Simulation summary

## clean Si(001)-(2×1) apart from the reaction site, reaction Ga(CH3)2* → GaCH3* + CH3* (decomposition of an adsorbed fragment; the group's CH3 moves to a surface Si atom that is three or more bonds from its site, and its Ga atom bonds to a surface Si atom that is two bonds from its site) at the two atoms of one dimer (Si-Ga(CH3)2 and Si-CH3), surface supercell of 2.36 nm²
HSE06-D3(BJ)//r²SCAN+rVV10 results
remark: r2SCAN+rVV10 missed its lab check on barriers; a state with two lone dangling bonds may have a lower, spin-polarized form
activation energy Ea: 0.28 eV
ΔE‡_rev: 1.42 eV

## a-SiO2 with 4.1 OH/nm², etch step (*O)3Si(OH) + HCl(g) → (*O)2SiCl(OH) + *OH (HCl breaking the Si-O back bond), 1.45 nm² cell, Si site starting with 1.59, 1.61, 1.64 and 1.65 Å bonds to O
ωB97M-V//r²SCAN+rVV10 with a CCSD(T) cluster correction results
remark: r2SCAN+rVV10 missed its lab check on barriers; one patch of a glass that a learned potential made; one site of one small amorphous model; the surface is metastable, as it has a lower form
intrinsic barrier from the adsorbed state: 1.33 eV
TS energy relative to separated reactants: 0.94 eV
activation barrier in the reverse direction: 0.31 eV